According to r2SCAN-D4/SMD//B3LYP-D4, the aqueous cleavage of the Sn-O bond of Sn(CH3)(OH)2-OSn(OH)2CH3 (a cluster model of a tin-oxo resist) by F⁻ (3 extra explicit H2O, [etchant] = 1 M, incoming ligand coordinates to the metal first) (remark: this method missed its lab check; the change with temperature is unreliable; the metal has fewer neighbors than in many solids, so may react far more easily than its film; the metal may hold too few waters; ωB97M-V's barriers on metals are below measured ones; forms with a further bridge, which can be much lower, were left out) has a log10 of the Eyring rate per bond in s⁻¹ (80 °C, 1 mol/L of etchant) of 8.5.
At the r2SCAN-D4/SMD//B3LYP-D4 level, HF attack on an InF<sub>2</sub>(H<sub>2</sub>O)-NHIn(OH)<sub>2</sub>(H<sub>2</sub>O) cluster representing InN with In–N bond rupture in aqueous medium (3 extra explicit H2O, [etchant] = 1 M, incoming ligand coordinates to the metal first) (remark: this method missed its lab check; the change with temperature is unreliable; the metal has fewer neighbors than in many solids, so may react far more easily than its film; the metal may hold too few waters; ωB97M-V's barriers on metals are below measured ones; forms with a further bridge, which can be much lower, were left out) shows a log10 of the Eyring rate per bond in s⁻¹ (80 °C, 1 mol/L of etchant) of 2.3.
According to ωB97M-V/C-PCM//B3LYP-D4, rupture of the Si–O linkage of Si(CH<sub>2</sub>Cl)(CH<sub>3</sub>)<sub>2</sub>–OSiH<sub>3</sub> by aqueous F⁻, as a cluster model of a silylated oxide or low-k film (associative pathway, 3 additional explicit waters, etchant concentration 1 mol/L) (remark: this method missed its lab check; the change with temperature is unreliable) has a log10 of the Eyring rate per bond in s⁻¹ (80 °C, 1 mol/L of etchant) of -0.5.
According to r2SCAN-D4/SMD//B3LYP-D4, the aqueous cleavage of the Ga-O bond of Ga(OH)2(H2O)-OZn(OH)(H2O)2 (a cluster model of an oxide of In, Ga, Zn or Sn, such as IGZO or ITO) by water (microsolvated by 3 additional waters, hydrolysis in pure water) (remark: this method missed its lab check; the change with temperature is unreliable; the metal has fewer neighbors than in many solids, so may react far more easily than its film; the metal may hold too few waters; ωB97M-V's barriers on metals are below measured ones; forms with a further bridge, which can be much lower, were left out) has a log10 of the Eyring rate per bond in s⁻¹ (80 °C, in pure water) of 8.2 and a log10 of the Eyring rate per bond in s⁻¹ (160 °C, in pure water) of 8.2.
According to r2SCAN-D4/SMD//B3LYP-D4, the aqueous cleavage of the Si-O bond of Si(OH)3-OGe(OH)3 (a cluster model of SiGe's oxide) by HF with H3PO4 (with 3 extra water molecules treated explicitly, 1 mol L⁻¹ preassembled etchant, via an associative pathway) (remark: this method missed its lab check; the change with temperature is unreliable) has a log10 of the Eyring rate per bond in s⁻¹ (80 °C, 1 mol/L of preassociated etchant) of 4.6 and a log10 of the Eyring rate per bond in s⁻¹ (160 °C, 1 mol/L of preassociated etchant) of 3.7.
According to PBE0-D3(BJ)/SMD//B3LYP-D4, the aqueous cleavage of the Si-H bond of SiH-H on an edge of a ten-atom cage cut from silicon and capped with H, as on a (100) face (a cluster model of silicon) by water (helped by NH3) (3 further explicit waters, etchant at 1 mol/L, associative path) (remark: this method missed its lab check; the change with temperature is unreliable) has a log10 of the Eyring rate per bond in s⁻¹ (80 °C, 1 mol/L of etchant) of -0.9.
At the r2SCAN-D4/SMD//B3LYP-D4 level, acid hydrolysis of the Si–O bond in the SiO<sub>2</sub> cluster model Si(OH)F<sub>2</sub>-OSiH<sub>3</sub> by aqueous H<sub>3</sub>O⁺ (associative pathway, 6 additional explicit waters, etchant concentration 1 mol/L) (remark: this method missed its lab check; the change with temperature is unreliable; probably too high, as the hydronium must stay beside the bond) shows a log10 of the Eyring rate per bond in s⁻¹ (80 °C, 1 mol/L of etchant) of 3.7 and a log10 of the Eyring rate per bond in s⁻¹ (160 °C, 1 mol/L of etchant) of 3.3.
At the LC-ωPBE-D3(BJ)/SMD//B3LYP-D4 level, the aqueous cleavage of the Sn-O bond of Sn(OH)3-OZn(OH)(H2O)2 (a cluster model of an oxide of In, Ga, Zn or Sn, such as IGZO or ITO) by oxalic acid (3 extra explicit H2O, [etchant] = 1 M, incoming ligand coordinates to the metal first) (remark: this method missed its lab check; the change with temperature is unreliable; the metal has fewer neighbors than in many solids, so may react far more easily than its film; the metal may hold too few waters; ωB97M-V's barriers on metals are below measured ones; forms with a further bridge, which can be much lower, were left out) shows a log10 of the Eyring rate per bond in s⁻¹ (80 °C, 1 mol/L of etchant) of 0.1.
According to r2SCAN-D4/SMD//B3LYP-D4, the cleavage of the Zn–O bond in the Zn(OH)(H<sub>2</sub>O)<sub>2</sub>–OIn(OH)<sub>2</sub>(H<sub>2</sub>O) cluster (a model of In, Ga, Zn or Sn oxide, e.g. IGZO or ITO) by aqueous HF<sub>2</sub>⁻ (3 extra explicit H2O, [etchant] = 1 M, incoming ligand coordinates to the metal first) (remark: this method missed its lab check; the change with temperature is unreliable; the metal has fewer neighbors than in many solids, so may react far more easily than its film; the metal may hold too few waters; ωB97M-V's barriers on metals are below measured ones; forms with a further bridge, which can be much lower, were left out) has a log10 of the Eyring rate per bond in s⁻¹ (80 °C, 1 mol/L of etchant) of 8.5.
At the PBE0-D3(BJ)/SMD//B3LYP-D4 level, the aqueous oxidation of the Si-Ge bond of Si(OH)3-Ge(SiH3)3 (a cluster model of SiGe) by H2O2 (3 further explicit waters, etchant at 1 mol/L, multistep oxidation) (remark: this method missed its lab check; the change with temperature is unreliable; ωB97M-V's barriers for Ge and SiGe are far above those from measured etch rates) shows a log10 of the Eyring rate per bond in s⁻¹ (80 °C, 1 mol/L of etchant) of 0.9.
According to LC-ωPBE-D3(BJ)/SMD//B3LYP-D4, splitting of Si(CH<sub>3</sub>)<sub>2</sub>(OH)–OSiH<sub>3</sub> (a cluster mimicking low-k organosilica) at the Si–O bond by H<sub>2</sub>F<sub>3</sub>⁻ under aqueous conditions (associative pathway, 3 additional explicit waters, etchant concentration 1 mol/L) (remark: this method missed its lab check; the change with temperature is unreliable) has a log10 of the Eyring rate per bond in s⁻¹ (80 °C, 1 mol/L of etchant) of -0.5.
According to LC-ωPBE-D3(BJ)/SMD//B3LYP-D4, the aqueous cleavage of the Ge-Ge bond of Ge(GeH3)3-GeH3 (a cluster model of germanium) by NH2O⁻ (3 further explicit waters, etchant at 1 mol/L, direct path with no adduct) (remark: this method missed its lab check; the change with temperature is unreliable; ωB97M-V's barriers for Ge and SiGe are far above those from measured etch rates) has a log10 of the Eyring rate per bond in s⁻¹ (80 °C, 1 mol/L of etchant) of -9.6.